PBEsol predicts that Cs2HfPCl (P-6m2, #187) has a formation energy per atom of -0.7 eV atom⁻¹. PBEsol predicts that HfTaW2Mo2 (Imm2, #44) has a formation energy per atom of -0.1 eV atom⁻¹. MACE-MPA-0+D3(BJ) (machine-learned potential) predicts that KScSn2O6 (P4/mmm, #123) has a formation energy per atom of -2.1 eV atom⁻¹. PET-OMat-S (machine-learned potential) predicts that Al2CH2 (I-4m2) has a formation energy per atom of 0.1 eV atom⁻¹. PBE+U predicts that MnCoSiO4 (Pnma, #62) has a formation energy per atom of -2.3 eV atom⁻¹. PET-OMat-S (machine-learned potential) gives TiRuNiIr (P4mm) a formation energy per atom of -0.2 eV atom⁻¹. PBEsol predicts that V6FePd (Pm-3, #200) has a formation energy per atom of -0.2 eV atom⁻¹. PET-OMat-S (machine-learned potential) predicts that Pb2PH (P3m1, #156) has a formation energy per atom of 0.2 eV atom⁻¹. r2SCAN gives Sn2Si3 (Cm, #8) (remark: doubtful: it includes the strain energy of another functional's geometry) a formation energy per atom of 0.1 eV atom⁻¹. PET-OMat-S (machine-learned potential) predicts that Hf2Ti2NbN5 (R3m, #160) has a formation energy per atom of -1.6 eV atom⁻¹. rev-vdW-DF2 gives Zr2Si3C4Ge (P3m1, #156) a formation energy per atom of -0.1 eV atom⁻¹. PBE gives W3MoO12 (I4mm, #107) (remark: doubtful: it includes the strain energy of another functional's geometry) a formation energy per atom of -2.1 eV atom⁻¹. LDA predicts that Y2InN3 (I4/mmm, #139) has a formation energy per atom of -1.4 eV atom⁻¹. PET-OMat-S (machine-learned potential) predicts that ZrSiC2 (P3m1) (P3m1 order with 25% unlike pairs) has a formation energy per atom of -0.1 eV atom⁻¹. PBEsol predicts that TaNb3N4 (P-6m2, #187) has a formation energy per atom of -1.3 eV atom⁻¹. PBEsol predicts that ZrPt2NiGe4 (Pm, #6) has a formation energy per atom of -0.5 eV atom⁻¹.